an extra Rh atom in amorphous Ge2As3Se5 (charge +3, Fermi level at mid-gap, mean over cells' lowest sites) was studied in PBEsol on r2SCAN geometries (remark: not checked against measurements; a learned potential made the glass; the guest binds to a flaw of the glass in some cells; the glass settled further in some cells), where its solution energy relative to bulk Rh equals 1.11 eV and its solution energy (atomic Rh reference) equals -5.57 eV.

Na_Mg–B_Mg in magnesia (charge +1, spin 1/2, about C1 symmetry, nucleus: Na with 6 O at 2.20 to 2.28 Å, part of the defect, 2.27 Å from the atom with the most spin) was studied in r2SCAN on HSE06 geometries (remark: the isotropic part lacks core polarization), where its isotropic ²³Na HFCC equals -3.33 MHz and its axial component (A∥ − A_iso)/2 of the sodium-23 hyperfine tensor equals 1.92 MHz.

A Zr atom (in C2H6NZr; bonded to N, and to 4 O of the surface) of the adsorbed product of the step O-H* + (O)2Zr(NMe2)2* → (O)3Zr(NMe2)* + HNMe2 (earlier: Zr(NMe2)4 binds at O-H and loses NMe2 as HNMe2, then the grafted group loses NMe2 as HNMe2 to another O-H) on hydroxylated m-ZrO2(-111) at a bridging OH coverage of 4.5 nm⁻² (coverage 0.75 per nm²) was studied in r2SCAN on r2SCAN+rVV10 geometries (remark: the product may have lower forms), where its ground-state Bader charge of Zr equals 2.46 e, its q_Bader(Zr) with the core hole (hole charge included) equals 2.47 e and its increase in the adsorbate's Bader electron population with the core hole (an overestimate of the charge transfer) equals 0.65.

Within CCSD(T) with measured sublimation enthalpies, the reaction WF6(g) + 3 CH3CH(CH3)OH(g) → W(s) + 3 CH3C(CH3)O(g) + 6 HF(g) is found to have a reaction enthalpy at 298 K of 3.61 eV.

The ligand transfer F* + SiHCl(CH3)2 → Cl* + SiHF(CH3)2, which hands Cl to a top Sc atom (originally bonded to 5 F) on fivefold site of ScF3(100) (1.62 nm² cell) was studied in ωB97M-V//r2SCAN+rVV10 (remark: r2SCAN+rVV10 missed its lab check on barriers; a lower path may exist), where its E(TS) − E(adsorbed state) equals 0.64 eV, its TS energy relative to separated reactants equals -0.39 eV and its reverse activation barrier relative to the adsorbed products equals 0.71 eV.

Within r2SCAN on r2SCAN+rVV10 geometries, a surface Pt atom (bonded to 9 Pt, and to O of the adsorbate; level with the adsorbate-free surface's top heavy atom; one of 3 alike) beside intact adsorbed O2 on pristine Pt(111) (coverage 0.94 per nm²) is found to have a ground-state Bader charge of Pt of 0.15 e, a q_Bader(Pt) with the core hole (hole charge included) of 0.17 e and a CLS_max − CLS_min for Pt 4f7/2 over like atoms (initial state) of 0.20 eV.

Within PBEsol on r2SCAN geometries, Zn diffusing by the vacancy mechanism in nickel disilicide (Fm-3m) (on Si's site, paired with a vacancy of Si) (remark: not checked against measurements) is found to have an E_b(solute–vacancy), with E_b > 0 for attraction of -0.16 eV.

Within r²SCAN, Cr diffusing by the vacancy mechanism in hafnium diboride (P6/mmm) (on Hf's site, paired with a vacancy of Hf, rich limits set by the pure elements or spontaneous vacancies, ignoring other compounds) (remark: this method missed its lab check; may not be converged with the cell's size; diffusion in real samples may be far faster) is found to have a Q with thermal equilibrium vacancies (Hf-rich limit) of 10.12 eV and a Q with thermal equilibrium vacancies (B-rich limit) of 6.91 eV.

The etch step Cl2(g) → Cl (on the site's neighbour Ge) + Cl (on the site's own Si), with the surface's Si-Ge parted (the first reaction of Cl2 near the Si-Si back bond of (*Ge)(*GeH)(*Si)SiH) on Si0.5Ge0.5(100)-(2×1), with one H on each dimer atom (at a site with one Si that starts bonded to H at 1.49, Si at 2.36, Ge at 2.40 and Ge at 2.45 Å, 1.22 nm² cell) was studied in r2SCAN+rVV10 (remark: one random arrangement of the alloy), where its dipole change Δμ per cell along the outward surface normal (TS minus starting surface) equals -0.58 e Å, its q_Hirshfeld(reacting Si, TS) equals 0.10 e and its outward supercell dipole with surface-bound products minus that of the starting surface equals -0.27 e Å.

The band of the up-and-down vibration of H bonded to three Mo (mixed with the in-plane vibration of H bonded to three Mo; one mode per cell) at the reacting site after the step C5H5* → C5H4* + H* (earlier: Cp is adsorbed alone) on bare Mo(110) (1.1 nm² cell) was studied in rev-vdW-DF2 (remark: not checked against measurements; the product may have lower forms), where its IR intensity per cell with the field normal to the surface equals 0.0 km/mol.

Within CCSD(T)//ωB97X-D3(BJ), the reaction HfCl4(PH3)(g) + e⁻ → HfCl3(PH3)(g) + Cl⁻(g) (remark: not checked against measurements) is found to have a minimum energy thermochemically required for the reaction at 0 K of 1.57 eV.

Within r2SCAN+rVV10, the etch step (*O)3SiF + PF5(g) → (*O)2SiF2 + *OPF4 (PF5 breaking the Si-O back bond) on amorphous SiO2 with 4.1 OH per nm² (at the Si that starts bonded to F at 1.58, O at 1.60, O at 1.61 and O at 1.63 Å, whose 1.60 Å bond breaks, 1.45 nm² cell) (remark: one patch of a glass that a learned potential made; one site of one small amorphous model; the reference surface relaxed to a lower form; the surface is metastable, as it has a lower form) is found to have a Si-F distance at the transition state (a bond that the reaction forms) of 1.78 Å, a O-P distance at the transition state (a bond that the reaction forms) of 1.86 Å, a scissile F–P bond length in the transition structure of 1.84 Å and a scissile Si–O bond length in the transition structure of 1.79 Å.

Within harmonic transition-state theory on RPBE//rev-vdW-DF2, the reaction (CH3)2NNH2* → N(CH3)2* + NH2* on Ir(111) precovered with 2.5 Me-amd per nm² (1.61 nm² cell, Me-amd: N,N'-dimethylacetamidinate) (remark: any barrier to entering the layer is left out; may be too fast, as any rise to the separated fragments isn't counted) is found to have a decadic logarithm of the reactive sticking coefficient at 300 °C in the absence of blocking by the layer of -16.2.

Within ωB97X-D3(BJ), the reaction of Pt(CH3)2(CO)2 with HBr to form Pt(CH3)Br(CO)2 and CH4 in the gas phase is found to have a distance between the newly bonded Pt and Br atoms in the first product of 2.43 Å, a BO_Mayer(Pt–Br) of the new bond in product 1 of 0.76, a q_Hirshfeld(Pt) in product 1 of 0.28 e, a H–C internuclear separation for the new bond in the second-listed product of 1.10 Å and a Mayer bond order of the second product's new hydrogen–carbon bond of 1.00.

Sc on Hf's site next to Ta on Hf's site in HfZrO4 (Pc) (polar orthorhombic phase, Hf and Zr in alternate (001) planes, charge +1, spin 1/2, about C1 symmetry, nucleus: Ta with 7 O at 1.92 to 2.24 Å, part of the defect, 4.35 Å from the atom with the most spin) was studied in DD-PBE0 on HSE06 geometries, where its ∫(ρ↑ − ρ↓) dV over the atom's Voronoi cell equals 0.000 electrons.

A random distribution of Co on the Si sublattice of dicobalt silicide (Pnma) (6.2 per 100 lattice sites, or 19% of the Si sites, begun with parallel moments) was studied in GGA-PBEsol, where its typical nearest-neighbor distance d(Si–Si) equals 3.00 Å, its typical distance d(Si–Co) to the closest Co atom equals 2.27 Å and its typical nearest-neighbor distance d(Co–Co) equals 2.35 Å.

Within r2SCAN with half a core hole, a hydroxyl's O at interstitial H (charge +1) in amorphous oxide with a metal composition of In:Ga:Zn = 1:1:2 (remark: such values missed their lab check; a learned potential made the glass; some sites include a lasting rearrangement of the glass) is found to have an E_centroid (O K-edge XAS, 528–548 eV, 1 eV broadening, calibrated to expt. ZnO peak, avg. of the 9 sites bonded to 1 In + 2 Zn) of 540.10 eV, a centre of gravity of the oxygen K-edge absorption spectrum over 528–548 eV, with 1 eV broadening and calibration to the measured peak of ZnO, averaged across the 3 sites with 3 Zn as bonded neighbours of 540.28 eV, an O K-edge XAS onset shift vs. the same atom without the defect (mean of 34 sites) of 2.11 eV, a defect-induced shift of the O K-edge XAS onset for the same atom (lowest of 34 sites) of 1.43 eV, an O K-edge XANES onset shift vs. the same atom without the defect (max of 34 sites) of 2.61 eV and a 1σ spread in the O K-edge onset shift across 34 sites of 0.30 eV.

An O atom (bonded to 1 In and 3 Ga; 2.86 Å from the defect) at an O vacancy holding two H (charge 0; as two H on metals; the missing O was bonded to 1 In, 2 Ga and 1 Zn; nearest metals Ga at 2.0 Å, Ga at 2.2 Å, In at 2.3 Å, Zn at 2.8 Å and Ga at 3.4 Å) in amorphous oxide with a metal composition of In:Ga:Zn = 2:3:1 was studied in HSE06 on r2SCAN geometries (remark: such values missed their lab check; a learned potential made the glass), where its C_Q (e²qQ/h) of ¹⁷O equals -2.78 MHz.

H_i–V_Se in zinc(II) selenide (charge -1, atom: Se with 4 Zn at 2.43 to 2.86 Å, 3.7 Å from the defect) was studied in PBEsol ΔSCF on r2SCAN geometries (remark: such values missed their lab check, which had only other elements), where its Se 3d core-electron binding energy shift (ΔCEBE) relative to the pristine lattice equals -0.50 eV.

The band of the bend of OH bonded to two Hf (the higher in wavenumber of 2 such; one mode per cell) at the reacting site before the step O-H* + GaEt3 → O-GaEt2* + C2H6 on hydroxylated monoclinic HfO2(-111), with 2.3 terminal OH and 2.3 bridging OH per nm² (1.3 nm² cell) was studied in GGA-PBEsol (remark: such values missed their lab check in r2SCAN+rVV10), where its ω_harm equals 1147 cm⁻¹.

Interstitial O (1.3 Å outside the electrode's outer plane; nearest its centre are O at 0.0 Å, Al at 1.8 Å and W at 2.0 Å) in a stack of amorphous Al2O3 between W(110) electrodes with 6.2 more O per nm² was studied in PBEsol on r2SCAN geometries (remark: atoms' shifts narrowly missed their lab check; one small model of the interface; the stack has a lower, rebuilt form), where its defect-induced ΔE_B(O 1s) (initial state, one atom 2.7 Å from the defect center, higher of 2 distinct values there) equals 0.07 eV, its initial-state O 1s core-level shift (CLS) in binding energy due to the defect for a single atom at 2.8 Å from its centre (lower in value of 2 inequivalent sites there) equals -0.27 eV, its defect-induced ΔE_B(O 1s) (initial state, one atom 2.8 Å from the defect center, higher of 2 distinct values there) equals -0.10 eV, its defect-induced initial-state O 1s CLS of a single atom at 2.9 Å from the centre of the defect equals -0.02 eV, its defect-induced initial-state Al 2p CLS of a single atom at 3.2 Å from the centre of the defect equals -0.05 eV and its defect-induced initial-state W 4f CLS of a single atom at 3.4 Å from the centre of the defect equals -0.06 eV.

A Hf atom (bonded to 8 O at 1.99 to 2.49 Å; 2.0 Å from the defect's centre; 5.3 Å into the amorphous HfO2 from the interface) at an O vacancy (charge +2; 3.7 Å into the amorphous HfO2 from the interface) in a stack of amorphous HfO2 on amorphous InGaZnO4 was studied in HSE06 ΔSCF (remark: atoms' shifts narrowly missed their lab check; one small model of the interface; includes a wider rearrangement of the stack; the frozen core made Hf's shifts 21% too large in test molecules), where its Hf 4f CLS vs. the same atom with the defect absent equals 0.69 eV.

Within r2SCAN on r2SCAN+rVV10 geometries, hexagonal 2H-MoS2 (P63/mmc) with Mo sites 3.12% occupied by Ta (5.8×10²⁰ dopants/cm³) (bulk layered crystal, periodic array of neutral dopants, at the undoped r2SCAN+rVV10 lattice, no spin-orbit coupling) (remark: the same calculation in HSE06 missed its lab check) is found to have a calculated carrier-induced bandgap shift at matched hole density (undoped host, uniform neutralising background) of 0.007 eV, an optical effective mass of the undoped host with the same number of holes in a jellium background of 0.848 m0 and an unscreened Drude plasma frequency of the pure host with equivalent jellium-compensated hole doping of 0.968 eV.

C_i–Sc_Si in 4H-silicon carbide (on the quasi-cubic site of Si, net spin 0 μB at charge -1 and 1 μB at charge -2) was studied in r²SCAN (remark: such energies were too low in their lab check), where its vertical photoionisation energy for electron release from charge state -2 equals 0.72 eV and its vertical emission energy for radiative hole capture at charge state -2 equals 1.88 eV.

A neutral Te atom on Si's site in clean Si(001)-(2×1) surface with As as the topmost atomic layer (2.36 nm² cell) was studied in r2SCAN+rVV10, where its average Te–host bond length for Te in the second atomic layer equals 2.78 Å, its mean Te–host bond length in the third atomic layer (between the dimer rows) equals 2.72 Å, its average length of the Te–host bonds in the fourth atomic layer, directly beneath a dimer row equals 2.63 Å, its d_avg of the Te–host bonds with Te in atomic layer 6 equals 2.67 Å and its average Te–host bond length, ninth atomic layer equals 2.67 Å.

Within ωB97M-V//r2SCAN+rVV10, the reaction CH3* + H* → CH4(g) (recombinative desorption) at two bonded surface atoms (Al-CH3 and Sb-H) on otherwise clean AlSb(110) surface (1.61 nm² cell) (remark: not checked against measurements) is found to have a reaction energy to the separated products of 0.01 eV, a surface reaction energy excluding product desorption of -0.22 eV and a product desorption energy of 0.23 eV.

Within PBE0-D3(BJ)//ωB97X-D3(BJ), the gas-phase dissociative electron attachment e⁻ + PdCpH → PdCp⁻ (rearranged) + H (remark: not checked against measurements) is found to have a minimum energy thermochemically required for the reaction at 0 K of 1.09 eV.

Within r²SCAN, metallic rhodium (Fm-3m) (under a constant hydrostatic pressure of 4 GPa, in tension along [111], other stresses relaxed, stress and strain counted from the hydrostatic state) (remark: run without spin, though a magnetic state lies lower at the highest stress; past the first instability in r2SCAN) is found to have a d(Rh–Rh) (most elongated Rh–Rh bond, tensile strain ε = 25%) of 3.111 Å and a d(Rh–Rh) (most elongated Rh–Rh bond, tensile strain ε = 27.5%) of 3.158 Å.

PH3 adsorbed on bare zinc-blende ZnS(110) (coverage 0.82 per nm², intact) was studied in rev-vdW-DF2//r2SCAN+rVV10 (remark: the same calculation in r2SCAN+rVV10 missed its lab check), where its E_ads (negative for stable adsorption) equals -0.69 eV.

the reaction Co(acac)3(g) + 1/2 Si2H6(g) → CoSi(s) + 9/2 C2H4(g) + 6 CO(g) + 3 H2(g) (acac: acetylacetonate) was studied in ωB97M-V with measured sublimation enthalpies and rev-vdW-DF2's formation energy of the solid (remark: this method missed its lab check), where its reaction enthalpy at 298 K equals 6.21 eV.

Cr on Al's site in Al7BN8 (Cm) (an ordered alloy, on the 4b site with 4 N neighbours at a mean 1.90 Å) was studied in HSE06, where its r_min(Cr–N), charge state q = +3 equals 1.66 Å, its magnitude of the Cr displacement from its lattice site for defect charge +3 equals 0.12 Å, its r_min(Cr–N), charge state q = +2 equals 1.72 Å, its magnitude of the Cr displacement from its lattice site for defect charge +2 equals 0.12 Å, its r_min(Cr–N), charge state q = +1 equals 1.75 Å and its magnitude of the Cr displacement from its lattice site for defect charge +1 equals 0.12 Å.

the reaction ZrCpCl2* → ZrCpCl* + Cl* on Al-terminated D023-ZrAl3(110) was studied in optB88-vdW//rev-vdW-DF2 (remark: the same calculation in rev-vdW-DF2 missed its lab check), where its E_a from the adsorbed reactant equals 0.39 eV.